Computed values

| Compound | Case | Functional | Remark | Core-level C 1s binding-energy shift (relative to C bonded to 3 H and O in gaseous Si(nPr)(OMe)3, a mean over 3 such atoms) [eV] |
|---|---|---|---|---|
| amorphous SiO2 with 4.1 OH per nm² | C atom (in a molecule with no bond to the surface; bonded to 3 H and O; one of 3 alike) of intact adsorbed Si(nPr)(OMe)3, coverage 0.69 per nm² | PBEsol ΔSCF on r2SCAN+rVV10 geometries | not checked against measurements; one small patch, and a learned potential made the glass; the surface is metastable, as it has a lower form | -0.07 |